DFT results

crystal & case & method & remark & core-electron binding energy shift ΔCEBE of Ga 2p from the Ga mean in the defect-free film [eV] \\
\hline
melt-quenched amorphous InGaZnO$_4$ (quench rate 270 K/ps) & Ga atom (neighbours O at 1.86, 1.91, 1.96 and 2.01 Å; H at 1.71 Å; nearest metal Ga at 3.01 Å; 1.71 Å from the defect) at an O vacancy holding one H (charge +1; as H on metal; the missing O was bonded to 2 In and 2 Ga; nearest metals Ga at 1.8 Å, In at 2.1 Å, Ga at 2.3 Å, In at 2.5 Å and In at 3.6 Å) & r²SCAN ΔSCF & not checked against measurements; a learned potential made the glass; without the cell's charged background, about 0.2 eV higher per unit of positive charge & 0.34 \\